Calculated properties

When the K₃SeI (1 2 1) surface (#62) is calculated with r2SCAN+rVV10, the surface energy is 0.27 J m⁻². We ran r²SCAN on the Co₃Mn₂Si (1 0 0) surface (#65) and found that its surface energy is 2.29 J m⁻². When the Hf₃AlN₂ (0001) surface (#194) is calculated with r²SCAN, the surface energy is 2.28 J m⁻². When the WSb₂O₆ (1 -1 0) surface (#2) is calculated with r²SCAN, the surface energy is 0.35 J m⁻². When the Ta₂CuTe₄ (0 0 1) surface (#6) is calculated with r²SCAN, the surface energy is 0.30 J m⁻². We ran r2SCAN+rVV10 on the TiZrAs (0 0 1) surface (#139) and found that its surface energy is 2.14 J m⁻². When the Ga₂Zr₅C₃ (10-11) surface (#166) is calculated with r²SCAN, the surface energy is 2.05 J m⁻². When the W₃Lu₂Ba₆O₁₈ (0001) surface (#166) is calculated with r²SCAN, the surface energy is 0.54 J m⁻². We ran r²SCAN on the GaNi₉B₈ (2 0 1) surface (#63) (NSP calculation) and found that its surface energy is 2.15 J m⁻². We ran r2SCAN+U on the CaNiS₂O₈ (2 0 1) surface (#12) and found that its surface energy is 0.52 J m⁻². We ran r²SCAN on the T2-Nb₅SiB₂ (1 0 2) surface and found that its surface energy is 2.79 J m⁻². We ran r2SCAN+rVV10 on the (11-1) surface of Cu2In2TeS3 (C2) and found that its surface energy is 0.57 J m⁻². When the ZnIrTi₆ (2 1 1) surface (#200) is calculated with r²SCAN, the surface energy is 2.03 J m⁻². We ran r2SCAN+rVV10 on the AlInCu₂SeS₃ (0 1 -1) surface (#1) and found that its surface energy is 0.67 J m⁻². When the (20-21) surface of BaMg6Zn4 (P-6m2) is calculated with r²SCAN, the surface energy is 0.82 J m⁻². When the (001) surface of Co7Ge8NbTe8 (P1) (no spin) is calculated with r²SCAN, the surface energy is 0.63 J m⁻². We ran r2SCAN+rVV10 on the Hf₂Y₂N₃ (3 1 -1) surface (#12) and found that its surface energy is 1.55 J m⁻². We ran r²SCAN on the Ga₈Ag₃Ca₃ (0 1 3) surface (#71) and found that its surface energy is 0.99 J m⁻². When the (111) surface of CsBaI3 (Pnma) is calculated with r2SCAN+rVV10, the surface energy is 0.25 J m⁻². We ran r²SCAN on the Al₄Co₅Si (1 1 0) surface (#123) and found that its surface energy is 2.13 J m⁻². We ran r²SCAN on the (013) surface of ScNiRu (Imma) (no spin) and found that its surface energy is 2.19 J m⁻². We ran r2SCAN+rVV10 on the Zn₂SiSe₄ (0 0 1) surface (#82) and found that its surface energy is 0.63 J m⁻². When the OsV₃Ta₂ (11-26) surface (#166) is calculated with r²SCAN, the surface energy is 3.44 J m⁻². We ran r²SCAN on the (11-21) surface of Hf6PtBi2 (P-62m) and found that its surface energy is 1.53 J m⁻².